formula, space group, case, method, remark, result
Al3RhN, Pm-3m, -, DFT-PBEsol, -, volume 12 Å3/atom
ordered MoS0.25Se1.75, Pm, -3% biaxial strain parallel to (001), r2SCAN+D3(BJ), doubtful, electron effective mass 0.48 m₀
orthorhombic Ti3Sn, -, "+2% (010) biaxial strain, out-of-plane dimension fixed", MACE-MPA-0 (machine-learned potential), -, E_strain 10.59 meV/atom; mean biaxial stress (tension positive) 4.388 GPa
Ti5CN4, R-3m, +1% biaxial strain parallel to (0001), DFT-PBEsol, -, electronic DOS in a window of about ±0.2 eV centered on the Fermi energy 0.382 states/eV per atom; E_strain 3.352 meV/atom; mean biaxial stress (tension positive) 5.730 GPa